formula	system	theory	remark	result
wet-etch step in which aqueous HF2⁻ breaks the Si-N bond of the SiCN cluster model Si(CH2SiH3)(OH)2-NHSiH3	3 further explicit waters, etchant at 1 mol/L, associative path	LC-ωPBE-D3(BJ)/SMD//B3LYP-D4	this method missed its lab check	Gibbs energy of the reactant complex relative to the separated reactants (25 °C) 19.2 kJ/mol; Gibbs energy of the first transition state relative to the separated reactants (Si-F forms, 25 °C) 67.8 kJ/mol; Gibbs energy of the intermediate relative to the separated reactants (adduct, 25 °C) 12.0 kJ/mol; Gibbs energy of the product complex relative to the separated reactants (25 °C) -19.3 kJ/mol
wet-etch step in which aqueous H2PO4⁻ breaks the Si-O bond of the SiO2 cluster model Si(OH)2F-OSiH3	3 further explicit waters, etchant at 1 mol/L, associative path	PBE0-D3(BJ)/SMD//B3LYP-D4	this method missed its lab check	Gibbs energy of the reactant complex relative to the separated reactants (25 °C) -1.9 kJ/mol; Gibbs energy of the first transition state relative to the separated reactants (Si-O forms, 25 °C) 16.9 kJ/mol; Gibbs energy of the first intermediate relative to the separated reactants (adduct, 25 °C) 7.3 kJ/mol; Gibbs energy of the second intermediate relative to the separated reactants (adduct, 25 °C) 42.0 kJ/mol; Gibbs energy of the third transition state relative to the separated reactants (Si-O breaks, 25 °C) 45.7 kJ/mol; Gibbs energy of the product complex relative to the separated reactants (25 °C) 4.8 kJ/mol
aqueous cleavage of the Si-H bond of Si-H at a corner of a ten-atom cage cut from silicon and capped with H, as on a (111) face (a cluster model of silicon) by water	3 further explicit waters, in pure water, associative path	ωB97M-V/C-PCM//B3LYP-D4	this method missed its lab check	Gibbs energy of the reactant complex relative to the separated reactants (25 °C) 26.6 kJ/mol; Gibbs energy of the intermediate relative to the separated reactants (adduct, 25 °C) 130.6 kJ/mol; Gibbs energy of the second transition state relative to the separated reactants (Si-H breaks and 2 H transfers, 25 °C) 157.9 kJ/mol; Gibbs energy of the product complex relative to the separated reactants (25 °C) -20.9 kJ/mol
wet-etch step in which aqueous OH⁻ breaks the Si-O bond of the SiO2 cluster model Si(OH)3-OSi(OH)3	2 further explicit waters, etchant at 1 mol/L, associative path	ωB97M-V/C-PCM//B3LYP-D4	this method missed its lab check	Gibbs energy of the reactant complex relative to the separated reactants (25 °C) -47.9 kJ/mol; Gibbs energy of the first transition state relative to the separated reactants (Si-O forms and H transfer, 25 °C) -3.1 kJ/mol; Gibbs energy of the intermediate relative to the separated reactants (adduct, 25 °C) -23.4 kJ/mol; Gibbs energy of the second transition state relative to the separated reactants (Si-O breaks, 25 °C) -6.4 kJ/mol; Gibbs energy of the product complex relative to the separated reactants (25 °C) -39.5 kJ/mol
Ge-Sn bond oxidation in GeSn (modeled as a GeF3-SnH3 cluster) by peracetic acid (PAA) in aqueous solution	3 further explicit waters, etchant at 1 mol/L, multistep oxidation	ωB97M-V/C-PCM//B3LYP-D4	this method missed its lab check	Gibbs energy of the reactant complex relative to the separated reactants (25 °C) 21.9 kJ/mol; Gibbs energy of the first intermediate relative to the separated reactants (with the bond whole, 25 °C) 25.7 kJ/mol; Gibbs energy of the second transition state relative to the separated reactants (Sn-O forms, Ge-Sn breaks and H transfer, 25 °C) 66.1 kJ/mol; Gibbs energy of the second intermediate relative to the separated reactants (with the bond broken and nothing in its place, 25 °C) 23.7 kJ/mol; Gibbs energy of the third transition state relative to the separated reactants (H transfer, 25 °C) 55.3 kJ/mol; Gibbs energy of the third intermediate relative to the separated reactants (with the bond broken and nothing in its place, 25 °C) 10.8 kJ/mol
Ge cluster model GeH2F-GeH3 undergoing Ge-Ge oxidation by HO2⁻ in water	3 further explicit waters, etchant at 1 mol/L, multistep oxidation	r2SCAN-D4/SMD//B3LYP-D4	this method missed its lab check	Gibbs energy of the reactant complex relative to the separated reactants (25 °C) 20.6 kJ/mol; Gibbs energy of the first transition state relative to the separated reactants (Ge-O forms and 2 H transfers, 25 °C) 18.7 kJ/mol; Gibbs energy of the intermediate relative to the separated reactants (adduct, 25 °C) -13.4 kJ/mol; Gibbs energy of the second transition state relative to the separated reactants (Ge-O forms, Ge-Ge breaks and O-O breaks, 25 °C) 27.2 kJ/mol; Gibbs energy of the product complex relative to the separated reactants (25 °C) -370.7 kJ/mol
Si–Si bond breaking by H3PO4 attack on SiH(SiH3)(OH)-SiH3 in water (cluster model for Si)	3 further explicit waters, etchant at 1 mol/L, direct path with no adduct	DLPNO-CCSD(T)/CBS//B3LYP-D4 plus ωB97M-V/SMD solvation	this method missed its lab check	Gibbs energy of the reactant complex relative to the separated reactants (25 °C) 29.3 kJ/mol; Gibbs energy of the transition state relative to the separated reactants (Si-O forms, Si-Si breaks and 2 H transfers, 25 °C) 122.9 kJ/mol; Gibbs energy of the product complex relative to the separated reactants (25 °C) -65.5 kJ/mol
F⁻ attack on a SiF3-OSi(OH)F2 cluster representing SiO2 with Si–O bond rupture in aqueous medium	3 further explicit waters, etchant at 1 mol/L, associative path	ωB97M-V/C-PCM//B3LYP-D4	this method missed its lab check	Gibbs energy of the reactant complex relative to the separated reactants (25 °C) 0.3 kJ/mol; Gibbs energy of the first intermediate relative to the separated reactants (adduct, 25 °C) -42.8 kJ/mol; Gibbs energy of the second transition state relative to the separated reactants (Si-F forms and H transfer, 25 °C) -1.4 kJ/mol; Gibbs energy of the second intermediate relative to the separated reactants (adduct, 25 °C) 1.7 kJ/mol; Gibbs energy of the third intermediate relative to the separated reactants (adduct, 25 °C) -30.0 kJ/mol; Gibbs energy of the product complex relative to the separated reactants (25 °C) -48.4 kJ/mol